{"compound": "Co3Lu2Ru", "space_group": "R-3m", "system": "without spin polarization", "method": "r2SCAN", "shear modulus [GPa]": 56.3, "Young's modulus [GPa]": 152}
{"compound": "tetragonal SiS2", "space_group": "I-42d", "method": "r2SCAN", "shear modulus [GPa]": 22, "Young's modulus [GPa]": 53}
{"compound": "Ga2SeSi", "space_group": "Pna21", "method": "r²SCAN+rVV10", "shear modulus [GPa]": 38, "Young's modulus [GPa]": 95}
{"compound": "AlCuSTe", "space_group": "I212121", "method": "r²SCAN+rVV10", "shear modulus [GPa]": 30, "Young's modulus [GPa]": 80}
{"compound": "TiSnO4", "space_group": "Cmmm", "method": "r2SCAN", "shear modulus [GPa]": 109, "Young's modulus [GPa]": 280}
{"compound": "Ba3O12Ta4", "space_group": "Im-3m", "method": "r2SCAN", "shear modulus [GPa]": 121, "Young's modulus [GPa]": 302}
{"compound": "AuF4K", "space_group": "I4/mcm", "method": "r2SCAN", "shear modulus [GPa]": 11, "Young's modulus [GPa]": 29}
{"compound": "FeGaGe", "space_group": "Fddd", "method": "r2SCAN", "shear modulus [GPa]": 57, "Young's modulus [GPa]": 140}
{"compound": "As2HgO6", "space_group": "P-31m", "method": "r2SCAN", "shear modulus [GPa]": 45, "Young's modulus [GPa]": 122}
{"compound": "C15 Pt2Sr", "method": "r2SCAN", "shear modulus [GPa]": 55, "Young's modulus [GPa]": 145}
{"compound": "ordered Ga0.25Al0.75N", "space_group": "Pm", "method": "r2SCAN", "shear modulus [GPa]": 128, "Young's modulus [GPa]": 319}
{"compound": "fluorite-type Cl2Sr", "method": "r2SCAN", "shear modulus [GPa]": 15.1, "Young's modulus [GPa]": 40, "measured": "shear modulus = 14.34 GPa (fluorite, 300 K, Hill average of single-crystal constants, pulse ultrasonic elastic constants)"}